DFT results

When Ca$_{3}$Tl$_{5}$ [Cmcm] is calculated with r2SCAN meta-GGA, the worst-axis ρ$_{0λ}$ is 28.0 ×10⁻¹⁶ Ω m².
We ran r2SCAN meta-GGA on AlCa$_{2}$Cu$_{2}$ [Immm] and found that its worst-axis ρ$_{0λ}$ is 35.2 ×10⁻¹⁶ Ω m².
When MnNa$_{3}$Se$_{6}$V$_{2}$ [C2/m] is calculated with r2SCAN meta-GGA, the worst-axis ρ$_{0λ}$ is 286 ×10⁻¹⁶ Ω m² and the spin polarization P of the electric current is 100 %.
When Y2Ni3RhGa4 [P-4m2] is calculated with r2SCAN meta-GGA, the worst-axis ρ$_{0λ}$ is 21.3 ×10⁻¹⁶ Ω m².
We ran r2SCAN meta-GGA on Fe$_{3}$Mn [I4/mmm] and found that its worst-axis ρ$_{0λ}$ is 12.5 ×10⁻¹⁶ Ω m² and its spin polarization P of the electric current is 55 %.
We ran r2SCAN meta-GGA on Ca$_{2}$Ge$_{3}$Ni$_{2}$ [Cmcm] and found that its worst-axis ρ$_{0λ}$ is 38.0 ×10⁻¹⁶ Ω m².
When PdPt$_{4}$V$_{5}$ [P4/mmm] is calculated with r2SCAN meta-GGA, the worst-axis ρ$_{0λ}$ is 13.8 ×10⁻¹⁶ Ω m².
When Sc8GaAl2 [Immm] is calculated with r2SCAN meta-GGA, the worst-axis ρ$_{0λ}$ is 75.7 ×10⁻¹⁶ Ω m².
When Bi$_{2}$Ho$_{6}$Mn [P$\bar{6}$2m] is calculated with r2SCAN+rVV10, the worst-axis ρ$_{0λ}$ is 93.7 ×10⁻¹⁶ Ω m² and the spin polarization P of the electric current is 52 %.
We ran r2SCAN meta-GGA on ScFeRuP2 [I-4m2] and found that its worst-axis ρ$_{0λ}$ is 18.2 ×10⁻¹⁶ Ω m².
When Ca3Zn2Ga4 [C2/m] is calculated with r2SCAN meta-GGA, the worst-axis ρ$_{0λ}$ is 27.9 ×10⁻¹⁶ Ω m².
When BaCaGa$_{3}$ [Cmcm] is calculated with r2SCAN meta-GGA, the worst-axis ρ$_{0λ}$ is 45.6 ×10⁻¹⁶ Ω m².